Calculated properties

The S_Te^{×} defect (site 3 of 4) in BiSb3S2Te4 (space group Cm) (30-atom supercell) was studied in PBE+D3(BJ), where its mean outward displacement of first-shell atoms from the defect site equals -0.103 Å and its largest displacement of a host atom equals 0.188 Å.
The V_In^{×} defect (next to 1 As and 3 Sb) in In3Ga2As3Sb2 (space group Cm) (30-atom supercell) was studied in DFT (r2SCAN), where its mean outward displacement of first-shell atoms from the defect site equals -0.503 Å and its largest displacement of a host atom equals 0.614 Å.
A neutral Ca-on-Ge antisite (5-fold site) in CaBe2Ge2 (space group P4/nmm) (30-atom cell) was studied in DFT-PBE, where its mean outward displacement of first-shell atoms from the defect site equals 0.495 Å and its largest displacement of a host atom equals 0.638 Å.
Within DFT-PBEsol, the V_Se^{×} defect (next to 3 Ga) in CuGa5Se8 (space group P-42m) (28-atom supercell) is found to have a mean outward displacement of first-shell atoms from the defect site of -0.346 Å and a largest displacement of a host atom of 0.698 Å.
The Se_Pd^{×} defect in PdSeS (space group Pca21) (24-atom supercell) was studied in rev-vdW-DF2, where its mean outward displacement of first-shell atoms from the defect site equals 0.180 Å and its largest displacement of a host atom equals 0.258 Å.
The V_Se^{×} defect (next to 3 Hf) in Hf3SnSe8 (space group P-3m1) (36-atom supercell) was studied in PBE+D3(BJ), where its mean outward displacement of first-shell atoms from the defect site equals 0.391 Å and its largest displacement of a host atom equals 0.393 Å.
Within DFT-PBE, the V_N^{×} defect (site 3 of 4) in W5MoN6 (space group Pmm2) (24-atom supercell) is found to have a mean outward displacement of first-shell atoms from the defect site of -0.051 Å and a largest displacement of a host atom of 0.134 Å.
Within DFT-PBE, a neutral Mg-on-Zn antisite (site 2 of 2) in MgZnO2 (space group P3m1) (32-atom cell) is found to have a mean outward displacement of first-shell atoms from the defect site of -0.018 Å and a largest displacement of a host atom of 0.020 Å.
The Au_Cu^{×} defect in L10 AuCu (space group P4/mmm) (32-atom supercell) was studied in DFT-PBE, where its mean outward displacement of first-shell atoms from the defect site equals 0.046 Å and its largest displacement of a host atom equals 0.076 Å.
The Ge_Co^{×} defect (4-fold site) in Ti4Co7Ge6 (space group Im-3m) (34-atom supercell) was studied in DFT-PBEsol, where its mean outward displacement of first-shell atoms from the defect site equals 0.154 Å and its largest displacement of a host atom equals 0.155 Å.
Within DFT-PBEsol, the Fe_B^{×} defect in diiron boride (space group I4/mcm) (24-atom supercell) is found to have a mean outward displacement of first-shell atoms from the defect site of 0.067 Å and a largest displacement of a host atom of 0.085 Å.
Within DFT-PBE, the Cu_Al^{×} defect (next to 6 Al and 6 Cu) in Al2Cu (space group C2/m) (36-atom supercell) is found to have a mean outward displacement of first-shell atoms from the defect site of -0.030 Å and a largest displacement of a host atom of 0.136 Å.
Within PBE+D3(BJ), the Te_Bi^{×} defect (site 1 of 2) in Bi2InSbTe6 (space group Cm) (30-atom supercell) is found to have a mean outward displacement of first-shell atoms from the defect site of -0.045 Å and a largest displacement of a host atom of 0.083 Å.
The V_Si^{×} defect (site 2 of 2) in CSi5N8 (space group I-4) (56-atom supercell) was studied in DFT-PBEsol, where its mean outward displacement of first-shell atoms from the defect site equals 0.002 Å and its largest displacement of a host atom equals 0.086 Å.
The V_Y^{×} defect in Be2YNbSi2 (space group P-3m1) (24-atom supercell) was studied in DFT-PBE, where its mean outward displacement of first-shell atoms from the defect site equals 0.003 Å and its largest displacement of a host atom equals 0.048 Å.
Within DFT-PBEsol, a neutral Sc vacancy (site 2 of 2) in Sc4InN5 (space group C2/m) (30-atom cell) is found to have a mean outward displacement of first-shell atoms from the defect site of 0.151 Å and a largest displacement of a host atom of 0.161 Å.
Within DFT-PBE, a neutral Se-on-Pb antisite in rock-salt PbSe (space group Fm-3m) (32-atom cell) is found to have a mean outward displacement of first-shell atoms from the defect site of -0.007 Å and a largest displacement of a host atom of 0.327 Å.
Within DFT (r2SCAN), the V_Zr^{×} defect in ZrAg (space group R-3m) (32-atom supercell) is found to have a mean outward displacement of first-shell atoms from the defect site of -0.086 Å and a largest displacement of a host atom of 0.605 Å.
Within DFT-PBEsol, the V_Al^{×} defect (next to 8 Al, 3 Nb and 1 Ti) in TiNbAl6 (space group C2/m) (24-atom supercell) is found to have a mean outward displacement of first-shell atoms from the defect site of -0.046 Å and a largest displacement of a host atom of 0.158 Å.
Within DFT-PBEsol, the V_O^{×} defect (4-fold site) in hexagonal lanthanum oxide (space group P-3m1) (30-atom supercell) is found to have a mean outward displacement of first-shell atoms from the defect site of 0.070 Å and a largest displacement of a host atom of 0.119 Å.
Within DFT (r2SCAN), a neutral H vacancy in Cu2H (space group C2/m) (36-atom cell) is found to have a mean outward displacement of first-shell atoms from the defect site of -0.042 Å and a largest displacement of a host atom of 0.049 Å.
The V_Al^{×} defect (site 2 of 2) in defect chalcopyrite CdAl2Te4 (35-atom supercell) was studied in DFT-PBE, where its mean outward displacement of first-shell atoms from the defect site equals -0.278 Å and its largest displacement of a host atom equals 0.760 Å.
The V_C^{×} defect (site 2 of 3) in HfTaNbC3 (space group Imm2) (30-atom supercell) was studied in DFT-PBEsol, where its mean outward displacement of first-shell atoms from the defect site equals 0.086 Å and its largest displacement of a host atom equals 0.117 Å.
The V_O^{×} defect (next to 3 Fe) in In2MnFeO6 (space group P-6m2) (30-atom supercell) was studied in DFT-PBE (remark: not the ground state), where its mean outward displacement of first-shell atoms from the defect site equals 0.197 Å and its largest displacement of a host atom equals 0.200 Å.
Within rev-vdW-DF2, the V_Te^{×} defect (site 4 of 4) in Mo2SSeTe2 (space group P3m1) (36-atom supercell) is found to have a mean outward displacement of first-shell atoms from the defect site of -0.075 Å and a largest displacement of a host atom of 0.080 Å.
The V_N^{×} defect (site 2 of 2) in TaMoN2 (space group P-3m1) (32-atom supercell) was studied in DFT-PBE, where its mean outward displacement of first-shell atoms from the defect site equals 0.035 Å and its largest displacement of a host atom equals 0.054 Å.
Within DFT-PBEsol, the V_Au^{×} defect (site 2 of 4) in AuAg2 (space group Cm) (36-atom supercell) is found to have a mean outward displacement of first-shell atoms from the defect site of -0.043 Å and a largest displacement of a host atom of 0.047 Å.
Within DFT (r2SCAN), a neutral Al-on-Sb antisite in Al3As2Sb (space group I-4m2) (30-atom cell) is found to have a mean outward displacement of first-shell atoms from the defect site of -0.057 Å and a largest displacement of a host atom of 0.149 Å.
Within DFT-PBEsol, the V_Br^{×} defect in ordered CsI0.5Br0.5 (space group I4/mmm) (32-atom simulation cell, -0.8% equibiaxial strain parallel to (001)) is found to have a mean outward displacement of first-shell atoms from the defect site of 0.042 Å and a largest displacement of a host atom of 0.042 Å.
The C_Ge^{×} defect in Si3CGe2 (space group Cm) (30-atom supercell) was studied in DFT-PBE, where its mean outward displacement of first-shell atoms from the defect site equals -0.341 Å and its largest displacement of a host atom equals 0.378 Å.
Within DFT (r2SCAN), the V_La^{×} defect (15-fold site) in La5Sn3 (space group P63/mcm) (32-atom supercell) is found to have a mean outward displacement of first-shell atoms from the defect site of -0.017 Å and a largest displacement of a host atom of 0.296 Å.
The Ga_Al^{×} defect in ordered Ga1.5Al0.5O3 (space group R3) (40-atom supercell) was studied in DFT-PBE, where its mean outward displacement of first-shell atoms from the defect site equals 0.059 Å and its largest displacement of a host atom equals 0.073 Å.